DFT results

crystal  symmetry  functional  hot-electron lifetime 15 eV above the conduction band edge (G0W0) [fs]
Na₂HgGeS₄  Pmn2₁, No. 31  G₀W₀@r²SCAN  0.77
LiAg3Ti2Se6  P31m  G₀W₀@r²SCAN  0.46